Computed values

1. one adsorbed Fe atom on an Ni(111) substrate: RPBE adatom–Ni bond length (shortest) at the lowest-barrier diffusion transition state 2.23 Å, h_TS of the easiest hop (zero at the clean surface's outermost atom) 1.75 Å, atoms-in-molecules (AIM) charge at the saddle point of the minimum-barrier hop 0.36 e, adatom spin moment magnitude (Hirshfeld) at the lowest-barrier hopping saddle point 3.39 Bohr magnetons